Calculated properties

tantalum niobium telluride Ta2NbTe4 (Pm, no. 6); optB88-vdW (remark: doubtful: it includes the strain energy of another functional's geometry); enthalpy of mixing ΔH_mix from the P63/m end members Nb3Te4 and Ta3Te4 -1.646 meV/atom
potassium iron chloride KFeCl4 (P21/c, no. 14), (001) facet, 9.7 Å thick film; r2SCAN+rVV10; maximum site-projected spin moment 3.903 μB
hafnium titanium chromium nitride Hf2TiCrN4 (I-4m2, no. 119); DFT (r2SCAN); near-EF spin polarization 23.88 %; maximum site-projected spin moment 2.807 μB
CoTi2Si2 (P4/mbm); DFT (PBEsol); electronic DOS in a window of about ±0.2 eV centered on the Fermi energy 0.508 states/eV per atom; modulus of rigidity (Hill average) 121.3 GPa; VRH-averaged elastic modulus E 297.3 GPa; elastic modulus C11 316.0 GPa; elastic modulus C12 132.4 GPa; elastic modulus C13 109.4 GPa
Al2CaIn2Se7SrTe (P1, no. 1); hybrid DFT (HSE06); formation energy from the elements -1.22 eV per atom
AlCTi2 MAX phase, Cl at the C position, 1 in every 8 substituted; SOGGA; electronic DOS in a window of about ±0.4 eV centered on the Fermi energy 0.454 states/eV per atom
ordered Hf0.2Ti0.8Te2 (P-3m1, no. 164); optB88-vdW; electronic DOS in a window of about ±0.4 eV centered on the Fermi energy 0.499 states/eV per atom
BaBr2H (Pm, no. 6); DFT (r2SCAN); ΘD (elastic) 143.6 K
Zr-Ag-In compound Zr5AgIn4 (P4/mmm, no. 123), (110) facet, 8.8 Å thick film; DFT (r2SCAN); electronic DOS in a window of about ±0.2 eV centered on the Fermi energy 1.040 states/eV per atom
Bi4Br3Ca4IO8 (Cm, no. 8); DFT (PBEsol); volume per atom 19.8 Å3/atom
TiBr2 (C2/m), neutral Ti interstitial, 36-atom cell; GAM (remark: doubtful); theoretical HOMO-LUMO gap 0.018 eV
HRhS2 (Pmn21, no. 31), isolated sheet, thickness of 2 layers; TM; ionization potential 5.39 eV
Hf3S2SeTe3 (Cm), sheet, 2 layers; HSE06+D3(BJ) (remark: doubtful); conduction band minimum below the vacuum level 4.73 eV
ordered HfS1.25Te0.75 (Pm, no. 6), neutral Hf self-interstitial, 24-site supercell, all Δμ = 0 relative to the elemental phases; TM (remark: doubtful: it includes the strain energy of another functional's geometry); formation enthalpy -0.68 eV
CNSe2Y4 (P2/m, no. 10); SOGGA; electronic DOS in a window of about ±0.4 eV centered on the Fermi energy 0.251 states/eV per atom
Cs2Na4Rb2SSe3 (I4mm, no. 107); hybrid DFT (HSE06); enthalpy of mixing ΔH_mix from the P4mm end members CsRbNa2S2 and CsRbNa2Se2 3.509 meV/atom